α-PbO2-type GeO2 [Pbcn], (100) surface, 4.4 Å film / revPBE / ionization energy 7.9 eV
Mo4SeS3Te4, isolated sheet / PBE0@PBE (remark: doubtful) / ionization energy 6.4 eV
rock-salt TlBr [Fm-3m], (001) surface, 13.5 Å film / r2SCAN+SOC / ionization energy 5.7 eV
arsenopyrite (FeAsS), (010) slab, thickness t = 11.2 Å / DFT-PBE (remark: doubtful) / ionization energy 4.8 eV